Calculated properties

Q: What does CCSD(T)//ωB97X-D3(BJ) give for dissociative electron ionisation of an isolated SOCl$_{2}$ molecule giving neutral SCl$_{2}$, O⁺ and 2 outgoing electrons (remark: not checked against measurements)?
A: The E$_{th}$ (thermochemical, 0 K) is 17.82 eV.

Task: estimate the scalar-relativistic r2SCAN result for the He + Bi system (two neutral atoms in free space) (energies in the center-of-mass system, collision at zero impact parameter, lowest state found) (remark: not checked against measurements).
Answer: distance of closest approach at 300 eV 0.500 Å, distance of closest approach at 1000 eV 0.3156 Å and distance of closest approach at 3000 eV 0.1904 Å

Q: What does harmonic transition-state theory on r2SCAN+rVV10//rev-vdW-DF2 give for the reaction Ru(acac)2(CO)* → Ru(acac)2* + CO* on Ru/Si-terminated CsCl-type RuSi(110) (acac: acetylacetonate) (remark: the same calculation in rev-vdW-DF2 missed its lab check on barriers)?
A: The decadic logarithm of the forward rate coefficient in s⁻¹ at 200 °C is 1.0, the decadic logarithm of the forward rate coefficient in s⁻¹ at 300 °C is 3.2, the decadic logarithm of the forward rate coefficient in s⁻¹ at 400 °C is 4.8 and the log10 of the reverse rate constant in s⁻¹ at 300 °C, per site at unit coverages is 0.5.

Q: What does PBEsol ΔSCF on r2SCAN geometries give for a pair made of a silicon substitutional on gallium and an arsenic vacancy (Si$_{\mathrm{Ga}}$–V$_{\mathrm{As}}$) in zinc-blende GaAs (charge 0, atom: As with 1 Si at 2.46 Å and 3 Ga at 2.46 to 2.47 Å, 2.5 Å from the defect) (remark: such values missed their lab check; one k-point can split like atoms by about 0.3 eV)?
A: The As 3d core-level shift relative to the perfect crystal is 0.01 eV.

Task: estimate the HSE06 on r2SCAN geometries result for an O atom (bonded to 4 In; 3.36 Å from the defect) at interstitial H (charge -1; as a hydroxyl; nearest metals Zn at 2.3 Å, In at 2.4 Å, Zn at 2.4 Å, Zn at 2.5 Å and Zn at 2.8 Å) in non-crystalline InGaZnO$_{4}$ (remark: such values missed their lab check; a learned potential made the glass; it may ionize in a larger cell; metals trap two of the electrons, and in HSE06 such forms are almost never as stable as charge +1; includes a lasting rearrangement of the glass).
Answer: electric quadrupole coupling constant C_Q of the O-17 nucleus 2.52 MHz

Q: What does r2SCAN give for an iridium substitutional on silicon (Ir$_{\mathrm{Si}}$) in α-quartz SiO$_{2}$ (ground-state structure at each charge state q) (remark: not checked against measurements)?
A: The defect relaxation volume for q = 0 is 35.7 Å³.

Q: What does r2SCAN on HSE06 geometries give for a tantalum interstitial (Ta$_{\mathrm{i}}$) in beta-Si$_{3}$N$_{4}$ [P6$_{3}$/m] (charge 0, spin 1/2, about S6 symmetry, nucleus: Si with 4 N at 1.74 to 1.76 Å, 2.76 Å from the atom with the most spin, mean of 6 alike) (remark: the isotropic part lacks core polarization)?
A: The A$_{iso}$(²⁹Si) is 3.25 MHz and the axial component b of the ²⁹Si hyperfine tensor (A∥ = a + 2b) is 0.49 MHz.

Q: What does DD-PBE0 give for interstitial oxygen in amorphous indium gallium oxide (In:Ga = 2:1) (site with a peroxide configuration at q = 0, O–Ga and O–In bonds of 1.90 and 2.28 Å on one O and 1.89 and 2.48 Å on the other, respectively) (remark: a learned potential made the glass; not checked against measurements, and a related check on crystals missed; a single hole may be bound too weakly; one site in one model; a lower form of another sort isn't counted)?
A: The charge-state transition level (0/1-) under the CBM is 0.57 eV, the charge-state transition level (1-/2-) under the CBM is 1.42 eV, the acceptor ionization energy (0/1-) is 2.59 eV and the charge-state transition level (1-/2-) referenced to the VBM is 1.74 eV.

Q: What does PBEsol on HSE06 geometries give for a copper substitutional on silicon (Cu$_{\mathrm{Si}}$) in Si$_{2}$N$_{2}$O [Cmc2$_{1}$] (q = -2, S = 1/2, approximately C1 symmetry)?
A: The combined contribution of all copper atoms to the net spin magnetisation is 0.58 electrons, the combined contribution of all nitrogen atoms to the net spin magnetisation is 0.29 electrons, the combined contribution of all oxygen atoms to the net spin magnetisation is 0.10 electrons and the combined contribution of all silicon atoms to the net spin magnetisation is 0.03 electrons.

Q: What does HSE06 give for V_O + N near the interface of a-Al$_{2}$O$_{3}$ on a-InGa$_{3}$Zn$_{2}$O$_{8}$ (within non-crystalline InGa$_{3}$Zn$_{2}$O$_{8}$, 2.6 Å from interface no. 1) (remark: one site in one model; this method missed its lab check)?
A: The isotropic hyperfine coupling constant A$_{iso}$ of the 14N nucleus with the most spin density, charge state 0 is 34.4 MHz.

Q: What does LAK on r2SCAN geometries give for an O atom (neighbours Ga at 1.82 Å (which has 4 O), Ga at 1.84 Å (4 O), Zn at 2.12 Å (4 O); 2.24 Å from the defect) at an O vacancy (charge +2; the missing O was bonded to 1 Ga and 3 Zn; nearest metals Zn at 1.9 Å, Zn at 2.4 Å, Ga at 2.8 Å, Zn at 3.0 Å and Zn at 3.1 Å) in amorphous In-Ga-Zn oxide (In:Ga:Zn = 1:3:6) (remark: such values missed their lab check; a learned potential made the glass)?
A: The electric quadrupole coupling constant C_Q of the O-17 nucleus is 5.14 MHz and the asymmetry parameter η of the electric field gradient tensor is 0.15.

Q: What does DD-r2SCAN give for a niobium substitutional on silicon (Nb$_{\mathrm{Si}}$) in zinc-blende Si$_{0.5}$Ge$_{0.5}$ (chemically ordered alloy, total spin moment of 0 μ_B in the +1 charge state and 1 μ_B in the 0 charge state) (remark: such values missed their lab check)?
A: The classical (Franck-Condon) emission energy for radiative electron capture at charge +1 is 0.63 eV and the E$_{abs}$ for hole photoemission to the valence band from q = +1 (vertical) is 0.47 eV.

Task: estimate the B2GP-PLYP-D3(BJ)//ωB97X-D3(BJ) result for gaseous NFCl⁻ (triplet, in loosely held pieces, anion of: chlorofluoronitrogen) (remark: a ground state's spin is unsure).
Answer: singlet–triplet electronic energy gap (E$_{S}$ − E$_{T}$) 0.22 eV

Q: What does r2SCAN+rVV10 give for an inhibitor layer of 1,2-ethanedithiol (bound by ethanedithiol → C2H5S2* + ½ H2) on clean Ru(0001) (inhibitor coverage 0.6 nm⁻² (molecules), 1.57 nm² cell)?
A: The average S-Ru bond length to the surface is 2.32 Å, the average Bader charge on each molecule's largest adsorbed fragment is -0.33 e and the shift in the slab cell's dipole moment on inhibitor coverage, relative to the uninhibited surface (positive end towards vacuum counted as positive) is 0.85 e Å.

Q: What does rev-vdW-DF2 give for SiH$_{3}$CH$_{3}$ on (010)-oriented NiSi with a mixed Ni/Si terminating layer (crystal axes chosen so that b < a < c)?
A: The nearest surface Ni distance from adsorbate Si is 2.32 Å, the nearest surface Ni distance from adsorbate H is 1.60 Å, the C–H bond length in the adsorbate is 1.10 Å, the C–Si bond length in the adsorbate is 1.88 Å and the longest intra-adsorbate Si-H bond length is 1.71 Å.

Q: What does HSE06 give for an O vacancy in amorphous In-Ga-Zn oxide (In:Ga:Zn = 1:2:1) (mean over samples) (remark: a learned potential made the glass; not checked against measurements; the RPA puts such levels lower in energy)?
A: The defect level +2/0 below E$_{C}$ (positive = below the CBM), with each charge state at its minimum-energy site is -0.07 eV.